Crystal & Space group & System & Method & ΔE vs. the undeformed cell [meV/atom] & Average in-plane normal stress (+ tensile, − compressive) [GPa] \\
\hline
Zr2HfBa3O9 & Cmmm, #65 & biaxial ε∥ = +1%, (001) plane & DFT (PBE) & 2.823 & 3.162 \\